DFT results

Within HSE06 on r2SCAN geometries, an O atom (neighbours Ga at 1.89 Å (which has 4 O), Zn at 1.89 Å (3 O), Zn at 2.08 Å (4 O), In at 2.28 Å (5 O); 2.64 Å from the defect) at an O vacancy holding one H (charge +1; as H on metal; the missing O was bonded to 2 In and 1 Zn; nearest metals In at 2.1 Å, In at 2.1 Å, Zn at 2.7 Å, Zn at 3.6 Å and Zn at 3.6 Å) in low-density a-InGaZnO4 model with ρ = 5.53 g·cm⁻³ (remark: such values missed their lab check; a learned potential made the glass) is found to have a quadrupole coupling C_Q of ¹⁷O of 2.31 MHz and a field-gradient asymmetry η of 0.72.